Computed values

Crystal & Case & Theory & Remark & Result \\
\hline
bare Mo(110) slab & MoO2Cl2 adsorbed on a full inhibitor layer of ethanethiol (bound by EtSH → C2H5S* + ½ H2; 5.9 per nm²), 1.54 nm² cell & transition-state theory on r2SCAN+rVV10 & not checked against measurements; it binds more strongly between the inhibitors; the adsorbed precursor is ionized, so this holds only at about one per cell; with estimated vibrations & Arrhenius activation energy of molecular desorption at 400 °C 1.11 eV; log10 A (s⁻¹), molecular desorption, 400 °C 16.4; log10 of the first-order rate constant for molecular desorption in s⁻¹ at 250 °C 5.7; log10 of the first-order rate constant for molecular desorption in s⁻¹ at 400 °C 8.1; log10 of the first-order rate constant for molecular desorption in s⁻¹ at 550 °C 9.6 \\
methylated amorphous SiO2 (a model of SiOCH), with 2.8 Si-CH3 and 1.4 OH per nm² & chlorotrimethylsilane adsorbed, 1.45 nm² cell & transition-state theory on rev-vdW-DF2//r2SCAN+rVV10 & not checked against measurements; one patch of a glass that a learned potential made; the slab may have a lower form & Arrhenius activation energy of molecular desorption at 250 °C 0.46 eV; log10 of the first-order rate constant for molecular desorption in s⁻¹ at 150 °C 10.7; log10 of the first-order rate constant for molecular desorption in s⁻¹ at 250 °C 11.8; log10 of the first-order rate constant for molecular desorption in s⁻¹ at 350 °C 12.5; log10 of the first-order rate constant for molecular desorption in s⁻¹ at 450 °C 13.0 \\